Computed values

formula; case; method; remark; lower limit of log10 of the uptake rate on Si3N4 over that on SiO2 at 250 °C; lower limit of log10 of the uptake rate on Si3N4 over that on SiO2 at 350 °C; upper limit of log10 of the uptake rate on Si3N4 over that on SiO2 at 250 °C; upper limit of log10 of the uptake rate on Si3N4 over that on SiO2 at 350 °C
amorphous Si3N4 (4.3 NH2 and 4.3 NH per nm²) relative to amorphous SiO2 (4.1 OH per nm²); "initial uptake of tricarbonyl(trimethylenemethane)ruthenium after the inhibitor acetylacetone (enol) (100 Pa; a full layer wherever it stays), precursor pressure at the surface 10 Pa"; transition-state theory on optB88-vdW//r²SCAN+rVV10 (no better than guessing on published processes); "r2SCAN+rVV10 missed its lab check on sticking probabilities; first steps on ideal surfaces, not a film's selectivity; one patch of a glass that a learned potential made; the limits are for a further step that takes 1 s or no time; the reference surface relaxed to a lower form; the slab has a lower form; this approach missed its lab check on selectivity"; -12.0; -9.8; -9.7; -5.9